Calculated properties

## a-InGaZnO4 (cooling rate 3 K/ps), O atom (bonded to 1 In, 2 Ga and 1 Zn; 2.93 Å from the defect) at an O vacancy holding one H (charge -1; as H on metal; the missing O was bonded to 3 In; nearest metals In at 1.9 Å, In at 1.9 Å, In at 2.0 Å, Zn at 2.9 Å and Ga at 3.5 Å)
HSE06 on r2SCAN geometries results
remark: such values missed their lab check; a learned potential made the glass; metals trap two of the electrons, and in HSE06 such forms are almost never as stable as charge +1; includes a lasting rearrangement of the glass
quadrupole coupling C_Q of ¹⁷O: 3.48 MHz

## silanol-terminated SiO2(101) in the α-cristobalite structure, α_OH = 4.9 OH/nm² (single silanols only), reaction O-Zr(NEtMe)3* + NH3 → O-Zr(NH2)(NEtMe)2* + HNEtMe (co-reactant's ligand exchange; following O-H* + Zr(NEtMe)4 → O-Zr(NEtMe)3* + HNEtMe; the grafted Zr is bonded to one O and one OH of the surface), 1.63 nm² slab cell
RPBE//r2SCAN+rVV10 results
remark: not checked against measurements
adsorption energy before reaction (negative if bound): -0.21 eV
reaction energy (from the separated reactants to the separated products): -0.32 eV
reaction energy (from the separated reactants to the separated products, at the best site found): -0.61 eV
reaction energy (from the separated reactants to the adsorbed products, before desorption): 0.02 eV
desorption energy of the gaseous product: -0.35 eV